First-principles data

Calculations on Va(Se)^0 (site 3 of 4) in W3TaSe8 in Pmm2 (24-atom supercell) with PBE+D3(BJ) (remark: doubtful) yield a DOS within ~0.4 eV of EF of 0.184 states/eV per atom.
Calculations on Ta(Ti) (site 1 of 2) in Ti2ZrHfO8 in Imm2 (substituted fraction x = 1/6) with DFT-PBE yield a substitution energy of 0.81 eV.
With MACE-MPA-0+D3(BJ) (machine-learned potential), we obtain for NbTaMgO6 in P4_2nm a volume per atom of 11.6 Å³/atom.
With PBE+rVV10L, we obtain for TiWSe4 in Pmma (remark: doubtful: it includes the strain energy of another functional's geometry) a heat of formation of -0.71 eV/atom.
With DFT-PBE, we obtain for Hf(Sc) in AlScN2 in P4/mmm (doped at 1 in 8, biaxially strained by +2% in the (001) plane) a cell parameter a of 3.124 Å, a unit-cell parameter c of 4.300 Å, an average bond length at the dopant site (6 nearest neighbors) of 2.177 Å and a change in average atomic volume of 0.158 %.
Calculations on Cd2AsP3 in C2 with DFT-PBEsol yield a density ρ of 4.870 g/cm3, a ⟨dNN⟩ of 2.349 Å, a cell parameter a of 9.021 Å, a unit-cell edge length b of 7.591 Å, a unit-cell parameter c of 4.486 Å and an angle β between the conventional lattice vectors a and c of 119.3 deg.
Calculations on a (0 0 1)-oriented surface of monoclinic ZrO2 (thickness t = 10.6 Å) with DFT-PBE yield a ⟨dNN⟩ of 2.015 Å, a film thickness t from the outermost nuclear positions of 10.06 Å and a shortest interatomic distance of 1.978 Å.
Calculations on a (11-20)-oriented surface of Mn2SbBi in P-6m2 (thickness t = 4.2 Å) with SevenNet-l3i5 (machine-learned potential) yield a surface energy σ of 0.68 J/m^2.
With HSE06@PBE, we obtain for a free-standing 2D crystal of GaInSe2 in P6_3mc (number of layers: 3) (remark: doubtful) a VBM depth below vacuum of 5.56 eV.
With DFT-PBE, we obtain for a (1 0 0)-oriented surface of NiCoSi4 in Pmmn (thickness t = 5.7 Å) (remark: doubtful) a DOS within ~0.2 eV of EF of 0.504 states/eV per atom.
With DFT-r2SCAN, we obtain for CsLiCl2 in P4/nmm an elastic modulus C44 of 3.75 GPa and a Poisson's ratio (Voigt–Reuss–Hill average) of 0.323.
Calculations on a (0 1 0)-oriented surface of TiHfO4 in P2_12_12 (thickness t = 7.6 Å) with DFT-PBEsol yield a conduction band minimum below the vacuum level of 3.91 eV.
Calculations on a (1 1 0)-oriented surface of Co4Fe in I4/mmm (thickness t = 3.5 Å) with DFT-PBE (remark: doubtful) yield a DOS within ~0.2 eV of EF of 1.238 states/eV per atom.
Calculations on CSi4 in C2/m with MEAM (force field) yield a volume per atom of 15.9 Å³/atom.
With DFT-r2SCAN, we obtain for Va(N)^0 in Nb3CN2 in P-6m2 (24-atom supercell, elemental reference states) a ΔEf of 4.04 eV.
Calculations on GeC7 in Amm2 with PET-OMat-S (machine-learned potential) yield a volume per atom of 7.3 Å³/atom.
Calculations on a (0001)-oriented surface of alpha-quartz GeO2 in P3_221 (thickness t = 5.7 Å) with PET-OMat-S (machine-learned potential) yield a surface energy σ of 1.54 J/m^2.
Calculations on Va(Al)^0 in Al2RhIr in P4/mmm (32-atom supercell, elemental reference states) with PET-MAD-S 1.6 (machine-learned potential) yield a ΔEf of 2.55 eV.
With rev-vdW-DF2, we obtain for W(Te)^0 (next to 3 W) in WNbSe2Te2 in P3m1 (24-atom supercell, elemental reference states) a ΔEf of 4.30 eV.
Calculations on a (0 1 0)-oriented surface of GaInN2 in Pmc2_1 (thickness t = 17.5 Å) with DFT-PBEsol yield a ⟨dNN⟩ of 1.985 Å, a film thickness t from the outermost nuclear positions of 15.42 Å and a shortest interatomic distance of 1.932 Å.
With PBE+D3(BJ), we obtain for Mo3ReS4Se4 in Pm a DOS within ~0.4 eV of EF of 0.240 states/eV per atom.
Calculations on Va(Si)^0 (site 1 of 2) in SiO2 in C2 (36-atom supercell) with DFT-PBE yield a total spin magnetic moment of the cell of 2 Bohr magnetons and a largest local spin magnetic moment μ_spin of 0.676 Bohr magnetons.
Calculations on a free-standing 2D crystal of VHfSe4 in C2/m (1 ML) with MACE-MPA-0 (machine-learned potential) (remark: doubtful: it includes the strain energy of another functional's geometry) yield a heat of formation of -0.97 eV/atom.
With DFT-PBEsol, we obtain for a (0 1 0)-oriented surface of NbTiZrN3 in Imm2 (thickness t = 8.9 Å) a workfunction of 2.74 eV.